At the RPBE//rev-vdW-DF2 level, the reaction HCOOH* → HCOO* + H* on Ir(111) precovered with 1.9 (MeCp) per nm² (1.61 nm² cell) (remark: the reactant is unbound in this method, so this means little) shows a transition-state energy relative to the adsorbed reactant of 0.12 eV. At the r2SCAN+rVV10//rev-vdW-DF2 level, the dissociation of adsorbed SiH(CH3)3 into adsorbed Si(CH3)3 and H on Mo(110) with 2.3 preadsorbed Cp ligands per nm² (1.75 nm² cell) (remark: the same calculation in rev-vdW-DF2 missed its lab check on clean surfaces' barriers; an adsorbed state may be short-lived) shows a transition-state energy relative to the adsorbed reactant of 0.02 eV. At the rev-vdW-DF2 level, CHCCH(O)CHCCH(ads) → CHCCHCH(O)CC(ads) + H(ads) on the Rh(100) surface (remark: this method missed its lab check) shows a transition-state energy relative to the adsorbed reactant of 0.91 eV. According to RPBE//rev-vdW-DF2, Si2H6* → SiH3SiH2* + H* on Ru(0001) precovered with 11.8 F/nm² (1.02 nm² cell) (remark: it may split as it lands; the barrier may be too high, as the path starts above the reactants' lowest state; an earlier saddle may be higher) has a transition-state energy relative to the adsorbed reactant of 0.84 eV. According to optB88-vdW//rev-vdW-DF2, the reaction CH3CCHNCH3* → CH3NCHCCH2* + H* on Al/Cu-terminated θ-CuAl2(101) (remark: the same calculation in rev-vdW-DF2 missed its lab check; the surface itself rearranges) has a transition-state energy relative to the adsorbed reactant of 1.32 eV.